DFT results

crystal, case, method, remark, shortest Ru-Al bond distance [angstrom], maximum Ru–Al bond length [angstrom], Ru-Ru bond length (min) [angstrom], largest bond length d(Ru–Ru) [angstrom], bond length between surface Ru and adsorbate C [angstrom]
clean (110)-oriented RuAl surface, "surface Ru atom (bonded to 6 Al and 4 Ru, and to C of the adsorbate; 0.1 Å above the adsorbate-free surface's top heavy atom) beside reacted COS (split into CO (on Ru) and S (on Al and Ru)), coverage 1.00 per nm²", r²SCAN+rVV10, other products may be lower, 2.53, 2.69, 3.00, 3.09, 1.87